Calculations on trigonal GeTiCSn (P3m1) (on the lattice of GeSiCSn) with PBEsol yield a mean distance to the nearest neighbour of 2.139 Å and a mean distance from the Ti site to its first shell of neighbours of 1.963 Å.